Calculated properties

Ge3Se4 [P212121], (100) face by r2SCAN+rVV10 => IP 5.0 eV
magnesite (MgCO3) [R-3c], (10-14) surface by r2SCAN => IP 7.1 eV
ordered Rb0.25Na0.75Li3SiO4 [I4/m], (001) face by r2SCAN => IP 4.9 eV
SnHgAg2Se2S2 [C2], (100) face by r2SCAN+rVV10 => IP 5.4 eV
Sr3W2O9 [C2/c], (113) surface by r2SCAN => IP 6.9 eV
strontium titanium nitride Sr4TiN4 [P-1], (10-1) face by r2SCAN => IP 1.9 eV
CdSe2O5 [C2/c], (11-1) face by r2SCAN+rVV10 => IP 6.8 eV
CsSH [P21/m], (11-1) face by r2SCAN+rVV10 => IP 4.5 eV
ZnCu2SiSe3S [Pc], (010) face by r2SCAN => IP 5.1 eV
orthorhombic MgSiN2, (100) face by r2SCAN+rVV10 => IP 4.9 eV
TiGeO3 [R-3], (0001) face by r2SCAN+U+rVV10 => IP 5.6 eV
Ca2GeO4 [Pbam], (111) face by r2SCAN => IP 4.7 eV
calcium manganese fluoride Ca2MnF6 [P-3m1], (0001) face by r2SCAN+U => IP 6.5 eV
InCa2PN4 [Pmn21], (110) face by LDA => IP 3.1 eV
CaSi2B2O8 [P-1], (1-10) surface by r2SCAN+rVV10 => IP 6.3 eV
BaBiO4B [Pnma], (101) face by r2SCAN => IP 5.7 eV
melilite-type ZnCa2Ge2O7, (101) face by r2SCAN => IP 6.2 eV
strontium lead sulfide SrPb3S4 [Cmmm], (021) face by r2SCAN+rVV10 => IP 4.5 eV
cadmium arsenide CdAs2 [Pna21], (100) face by r2SCAN+rVV10 => IP 4.8 eV
Sb4As2Se3 [P-3m1], (0001) face by r2SCAN+rVV10 => IP 5.3 eV
tialite (TiAl2O5), (011) face by r2SCAN+rVV10 => IP 7.2 eV
lithium manganese nitride Li2MnN2 [P-3m1], (0001) face by r2SCAN => IP 2.3 eV
Ba2ZnTeO6 [Fm-3m], (111) surface by r2SCAN => IP 4.7 eV
pyrochlore Y2Hf2O7 [Fd-3m], (110) surface by r2SCAN+rVV10 => IP 5.8 eV